DFT results

cesium vanadium oxide Cs2V5O13 [I4mm, no. 107] by HSE06 => calculated occupied-unoccupied gap 2.209 eV, maximum local spin moment 0.706 μB
indium gallium nitride In2GaN3 [Cc, no. 9], neutral oxygen at an interstitial site, 36-atom cell by PBEsol => calculated occupied-unoccupied gap 0.141 eV